With r2SCAN+rVV10, we obtain for MgSb3Te2 (P-3m1, No. 164) a G-modulus of 16 GPa and an E of 44 GPa. Calculations on BaSiN2 (Cmce, No. 64) (temperature: 300) with r2SCAN yield a c-axis lattice thermal conductivity at 300 K from the Boltzmann transport equation with r2SCAN of 9.39 W/(m·K). With r2SCAN with independent particles and HSE06's gap, where absorption reaches 1 per μm, we obtain for silicon sesquioxide (Si2O3) (R-3c, No. 167) (gap: HSE06, wavelength: 589, thickness: 500) (remark: by direct transitions alone, 0.07 eV above the indirect gap) an E(α = 1 μm⁻¹) of 5.75 eV. With r2SCAN, we obtain for CuPdTe (Pnma) a G-modulus of 18 GPa and an E of 52 GPa. With r2SCAN, we obtain for BaCaMgWN4 (Pca21, No. 29) a crystal density of 5.74 g/cm³, a decomposition energy ΔE_d (compound minus competing phases) of 49 meV per atom and an E_coh per atom of 5.25 eV per atom. With r2SCAN, we obtain for the (010) surface of barium scandium iridium oxide Ba3Sc2IrO9 (Immm, No. 71) a surface energy per unit area of 1.2 J/m2. Calculations on hafnium tetraboride (HfB4) (P4/mbm, No. 127) with PBEsol yield a G-modulus of 90 GPa and an E of 237 GPa. With r2SCAN+rVV10, we obtain for the aluminum antimonide AlSb3 (P3m1, No. 156) a net magnetic moment μ of 0.0 μ_B/atom.